mBJ run on As5Ir5Ta4 in I-4 finished: directionally averaged hole effective mass (harmonic mean) = 0.811 m0
DFT-LDA run on Al3In2N7Sc2 in Cm finished: calculated bandgap = 1.76 eV
DFT-LDA run on BrOY in R-3m finished: volume per atom = 19.7 Å³/atom
HSE06+D3(BJ) run on C11H20N2Se3 in P1 finished: calculated smallest direct gap = 2.781 eV
r2SCAN meta-GGA run on LaYIr2Zn in Pmmn, at 4.5 GPa finished: density of states within about 0.4 eV of the Fermi energy = 0.518 states/eV per atom
r2SCAN-L run on B3CsS5 in P1 (remark: doubtful) finished: directionally averaged hole effective mass (harmonic mean) = 2.404 m0
r2SCAN meta-GGA run on C4Si2TiW in P3m1, P3m1 order with 40% unlike pairs finished: volume per atom = 11.7 Å³/atom
MACE-MPA-0 (machine-learned potential) run on CoIr2W in Amm2 finished: bulk modulus = 360 GPa
SG4 run on C22H18O2 in P-1, at 1 GPa (remark: doubtful) finished: directionally averaged hole effective mass (harmonic mean) = 3.487 m0
HISS run on CoGe2 in C2/m, +3% biaxial strain in the (001) plane, other dimensions held finished: density of states within about 0.2 eV of the Fermi energy = 0.352 states/eV per atom
PBEsol+DMFT run on NiAu in Pm-3m, on the lattice of PdAu finished: largest lasting magnetic moment of any d shell in the paramagnetic regime = 0.670 Bohr magnetons, maximum equal-time d-shell moment = 1.037 Bohr magnetons, effective mass enhancement = 4.762
r2SCAN meta-GGA run on B2 CoFe finished: total magnetic moment per atom = 2.41 μB per atom; vs experiment: saturation moment per atom = 2.5 μB (ordered CsCl type, 298 K, atomically ordered, approximate value)
SevenNet-l3i5 (machine-learned potential) run on OSb2Sr4 in I4mm finished: bulk modulus = 37 GPa
r2SCAN meta-GGA run on GeLi5 in R32 finished: density of states within about 0.2 eV of the Fermi energy = 0.314 states/eV per atom
CAM-B3LYP run on gamma-InSe finished: calculated smallest direct gap = 3.334 eV; vs experiment: smallest direct gap = 1.35 eV (rhombohedral)
optB88-vdW+U run on BiCl6Cr in C2, on the lattice of BiCrBr6 finished: total magnetic moment per atom = 0.38 μB per atom